DFT results

[DFT (r2SCAN)] ZrTi4Ir5 in P4/mmm: mean Zr Bader volume = 13.3 Å3, mean Ti Bader volume = 8.8 Å3, mean Ir Bader volume = 21.1 Å3
[DFT (r2SCAN)] V2Ni3Ru3 in Pmmm: mean V Bader volume = 9.0 Å3, mean Ni Bader volume = 11.4 Å3, mean Ru Bader volume = 15.1 Å3
[r²SCAN+rVV10] C11H8N2 in Cc: mean C Bader volume = 10.2 Å3, mean H Bader volume = 6.4 Å3, mean N Bader volume = 15.5 Å3
[DFT (r2SCAN)] NbRh in Pmma: mean Nb Bader volume = 13.6 Å3, mean Rh Bader volume = 17.7 Å3
[DFT (r2SCAN)] LaCo5Ga7 in Imm2: mean La Bader volume = 19.8 Å3, mean Co Bader volume = 13.1 Å3, mean Ga Bader volume = 15.0 Å3
[DFT (r2SCAN)] SrF4 in C2/m: mean Sr Bader volume = 16.7 Å3, mean F Bader volume = 13.0 Å3
[r²SCAN+rVV10] Na2CdSe2 in P3m1: mean Na Bader volume = 9.5 Å3, mean Cd Bader volume = 23.4 Å3, mean Se Bader volume = 40.3 Å3
[r²SCAN+U] Pb8Ti8O23 in Pm: mean Pb Bader volume = 20.1 Å3, mean Ti Bader volume = 8.0 Å3, mean O Bader volume = 12.8 Å3